Simulation summary

* the transition state of the gas-phase protolysis GeCl3OCH3 + CH3OH → GeCl2(OCH3)2 + HCl, singlet path: ωB97X-D3(BJ) forming H–Cl bond length 1.66 Å, Mayer bond order of the incipient H···Cl bond 0.41
* transition state for the gas-phase protolysis reaction BClI2 + HI → BI3 + HCl, singlet reaction channel: ωB97X-D3(BJ) forming H–Cl bond length 1.58 Å, Mayer bond order of the incipient H···Cl bond 0.41
* product complex (PC) for ZrH2Cl2 + H2 → ZrH3Cl + HCl (protolysis, gas phase), spin-zero state: ωB97X-D3(BJ) H-Cl internuclear distance for the bond formed in going from reactants to products 1.29 Å, Mayer bond order of the new H–Cl bond made by the reaction 0.94